Pd₄MnSc₅ (P4/mmm, No. 123), non-spin-polarized / WC (remark: doubtful: it includes the strain energy of another functional's geometry) / total energy relative to the ferromagnetically initialized calculation: 69.61 meV per Mn atom
Sc3Hf3MnTeSe (P-6), no spin / HSE06 (remark: doubtful: it includes the strain energy of another functional's geometry) / total energy relative to the ferromagnetically initialized calculation: 843.3 meV per Mn atom
MnNb₂Se₄ (C2/m, No. 12), non-spin-polarized / AM05 (remark: doubtful: it includes the strain energy of another functional's geometry) / total energy relative to the ferromagnetically initialized calculation: 598.3 meV per Mn atom
Mn2Ga3 (P-3m1), no spin / LDA (remark: doubtful: it includes the strain energy of another functional's geometry) / total energy relative to the ferromagnetically initialized calculation: 99.26 meV per Mn atom
Mn₂PbF₆ (P-31m, No. 162), ferromagnetic (0001) planes stacked antiferromagnetically / PBEsol0 (remark: doubtful: it includes the strain energy of another functional's geometry) / total energy relative to the ferromagnetically initialized calculation: -1.67 meV per Mn atom
SnMnMg (P4/nmm, No. 129), ferromagnetic (001) planes stacked antiferromagnetically / r²SCAN (remark: doubtful: it includes the strain energy of another functional's geometry) / total energy relative to the ferromagnetically initialized calculation: 23.67 meV per Mn atom
Pd₇Mn₃ (C2/m, No. 12), non-spin-polarized / vdW-DF-cx (remark: doubtful: it includes the strain energy of another functional's geometry) / total energy relative to the ferromagnetically initialized calculation: 1067 meV per Mn atom
Mn₂Ca₃N₄ (C2/m, No. 12), ferromagnetic (010) planes stacked antiferromagnetically / SOGGA (remark: doubtful: it includes the strain energy of another functional's geometry) / total energy relative to the ferromagnetically initialized calculation: -3.68 meV per Mn atom